First-principles data

r2SCAN on r2SCAN+rVV10 geometries predicts that a surface Hf atom (bonded to 3 O and 3 F, and to O of the adsorbate; 2.7 Å below the adsorbate-free surface's top heavy atom) beside intact adsorbed CO2 on non-crystalline HfO2 carrying 6.7 fluorine atoms per nm² of surface (coverage 0.84 per nm²) (remark: one small patch, and a learned potential made the glass; the surface is metastable, as it has a lower form; a bond of the surface opens) has a Bader charge on Hf in the ground state of 2.69 e and a final-state Bader charge of Hf, including the core-hole charge of 2.87 e.